Formula	Symmetry	Case	Functional	Remark	Result
adatom of vanadium on the D022-ordered Al3V(101) surface terminated by aluminum	-	bulk-truncated surface, most stable termination	PBEsol + transition-state theory with r²SCAN vibrations	the same calculation in r2SCAN missed its lab check on pure metals' adatoms; its lowest form is V on Al's site plus Al adatom; uses lower magnetic states in which it wasn't relaxed; this ideal face wouldn't be stable in equilibrium	log10 D_defect (cm²/s) at 300 °C, ∥ [010] -14.7; lg(δD) for surface mass transport parallel to [010], δD in cm³/s, T = 100 °C, stoichiometric crystal -32.8; lg(δD) for surface mass transport parallel to [010], δD in cm³/s, T = 300 °C, stoichiometric crystal -24.9; lg(δD) for surface mass transport parallel to [010], δD in cm³/s, T = 400 °C, stoichiometric crystal -22.7
the Si vacancy on Hf/Si-terminated FeB-type HfSi(001)	-	ideal cut, lowest-energy termination	PBEsol + transition-state theory with r²SCAN vibrations	the same calculation in r2SCAN missed its lab check on pure metals' adatoms; this ideal face wouldn't be stable in equilibrium	log10 D_defect (cm²/s) at 300 °C, ∥ [010] -22.8; lg(δD) for surface mass transport parallel to [010], δD in cm³/s, T = 100 °C, stoichiometric crystal -65.8; lg(δD) for surface mass transport parallel to [010], δD in cm³/s, T = 300 °C, stoichiometric crystal -45.8; lg(δD) for surface mass transport parallel to [010], δD in cm³/s, T = 400 °C, stoichiometric crystal -40.3
IrSi (iridium monosilicide)	Pnma, No. 62	vacancy on the iridium sublattice	r²SCAN + transition-state theory with r²SCAN vibrations	this method missed its lab check on diffusion in compounds; the perfect crystal would probably distort at 0 K; a lower path may exist; the crystal distorts easily, so it may depend on the cell; an unusually small prefactor, for which the harmonic approximation is untested	log10(D_defect,b / cm² s⁻¹) at 300 °C -28.9
CuAl	C2/m, No. 12	Al–vacancy pair on the Cu sublattice, angle between the a and c axes of 125°	r²SCAN + transition-state theory with r²SCAN vibrations	this method missed its lab check on diffusion in compounds; a lower path may exist; the path runs obliquely to this direction	lg D of the migrating defect in the [001] direction (c axis), D in cm² s⁻¹, 300 °C -16.1